{"formula": "HfP", "sg": "Fm-3m", "xc": "PBE", "bulk modulus [GPa]": 147}
{"formula": "AgInHf2O6", "sg": "P4/mmm", "xc": "SevenNet-l3i5 (machine-learned potential)", "energy of formation [eV/atom]": -2.18}